Calculated properties

CdSb2 in I4122, (100) surface, ending in 2 Sb over Sb, from the bulk band edges by r²SCAN+rVV10 -> EA 4.9 eV
Ti3Ni4Sb4(101) surface in #121, Sb-terminated, with Ni beneath, from the bulk band edges by HSE06 -> EA 4.1 eV
CuInTeS in Cc, (11-1) surface, ending in Cu over Te, from the bulk band edges by r²SCAN+rVV10 -> EA 4.6 eV
C17H9Cl2NO3Pb(100) surface in #2, H-terminated, with Cl beneath, from the bulk band edges by r²SCAN+rVV10 -> EA 4.5 eV
YVO2(SeO3)2(110) surface in #39, O-terminated, with O and O beneath, from the bulk band edges by r2SCAN -> EA 5.6 eV
SrMgSi2P4(110) surface in #82, P-terminated, with MgSi beneath, from the bulk band edges by HSE06 -> EA 3.9 eV
Sr3Fe2WO9 in C2/m, (001) surface, ending in half a plane of Fe2O2 over O, from the bulk band edges by r²SCAN+U -> EA 3.2 eV
ZnPtF6(0001) surface in #148, terminated by half a layer of Zn, with 3 F beneath, from the bulk band edges by HSE06 -> EA 6.5 eV
α-ZnP2(103) surface in #96, P-terminated, with Zn beneath, from the bulk band edges by HSE06 -> EA 3.7 eV
TiWO4(111) surface in #65, terminated by 2 O, with TiW beneath, from the bulk band edges by r²SCAN+U -> EA 4.3 eV
Ba2TeSe5(001) surface in #8, BaSe2-terminated, with Te beneath, from the bulk band edges by r²SCAN+rVV10 -> EA 3.9 eV
Sn2H3CPO3Cl2(001) surface in #2, Sn-terminated, with Cl beneath, from the bulk band edges by r²SCAN+rVV10 -> EA 2.4 eV